Compound, Case, Functional, Remark, "C 1s BE (vs. E_vac of the adsorbate-free surface, one-point calibration to experiment) [eV]"
"hydroxylated α-cristobalite SiO2(101) (single silanols, 4.9 OH/nm²)", "C atom (in C6H19HfN4; bonded to 3 H and N; one of 2 alike) of the adsorbed product of the step O-Hf(NEtMe)3* + N2H4 → O-Hf(NEtMe)2(NHNH2)* + HNEtMe (earlier: Hf(NEtMe)4 binds at O-H and loses NEtMe as HNEtMe), θ = 0.61 nm⁻²", r2SCAN ΔSCF on r2SCAN+rVV10 geometries, "its lab check passed, but had no case like this; the product may have lower forms", 290.88
"dimerized Ge(100) (2×1) with a monolayer of H, one on each dimer atom", "C atom (in C3H9Si; bonded to 3 H and Si; one of 3 alike) of the adsorbed product of the step Ge-H* + SiMe3(NMe2) → Ge-SiMe3* + HNMe2, θ = 0.78 nm⁻²", HSE06 ΔSCF on r2SCAN+rVV10 geometries, "its lab check passed, but had no case like this; the product may have lower forms", 288.83